Formula	Space group	Case	Theory	Result
Ti0.733Zr0.267S3	P21/m	random alloy	r²SCAN+rVV10	mean Ti–S NN distance 2.53 Å; mean Zr–S NN distance 2.62 Å
MoSTe	No. 194	disordered solid solution	r²SCAN+rVV10	mean Mo–S NN distance 2.41 Å; mean Mo–Te NN distance 2.71 Å
Ba₀.₂₅Ca₀.₇₅Zn₂Si₂	No. 139	disordered solid solution	r2SCAN meta-GGA	mean Ba–Zn NN distance 3.35 Å; mean Ba–Si NN distance 3.30 Å; mean Ca–Zn NN distance 3.30 Å; mean Ca–Si NN distance 3.23 Å
ZnGe₀.₂₅Si₀.₇₅As₂	No. 122	disordered solid solution	r2SCAN meta-GGA	mean Ge–As NN distance 2.43 Å; mean Si–As NN distance 2.37 Å
Ca(Lu₀.₂₅Al₀.₇₅)₂O₄	No. 62	disordered solid solution	r2SCAN meta-GGA	mean Lu–O NN distance 2.18 Å; mean Al–O NN distance 1.96 Å
Hf₀.₅Zr₀.₅Se₃	No. 11	disordered solid solution	r²SCAN+rVV10	mean Hf–Se NN distance 2.76 Å; mean Zr–Se NN distance 2.78 Å
NiTa0.5Sb1.5O6	P42/mnm	random alloy	r²SCAN+U	mean Ta–O NN distance 1.99 Å; mean Sb–O NN distance 1.99 Å
Si2.875Fe0.125N4	P63/m	random alloy	r2SCAN meta-GGA	mean Si–N NN distance 1.73 Å; mean Fe–N NN distance 1.85 Å